First-principles data

nickel sulfide (NiS2) in Pnnm, no. 58 by r²SCAN => formation energy -0.42 eV atom⁻¹; vs lab value: NiS2 (Pa-3): formation enthalpy -131.4 kJ/mol (298 K)
magnesium nickel chromium sulfide (MgNiCr4S8) in I-4m2, no. 119 by r²SCAN => formation energy -1.05 eV atom⁻¹
FeNi2O6Sb in R3, no. 146 by r2SCAN+U => formation energy -1.51 eV atom⁻¹
Ti3S4F in C2/m by r2SCAN+rVV10 => formation energy -1.96 eV atom⁻¹